DFT-HSE06 gives a Sb$_{Mg}$ center in cubic ordered Mg$_{0.25}$Zn$_{0.75}$Se in P$\bar{4}$3m (chemically ordered alloy) a distance from the Sb atom to its nearest neighbour, Se (charge 0) of 2.73 Å, a displacement of the Sb atom from the lattice site (charge 0) of 0.76 Å, a distance from the Sb atom to its nearest neighbour, Zn (charge -1) of 2.61 Å and a displacement of the Sb atom from the lattice site (charge -1) of 0.75 Å.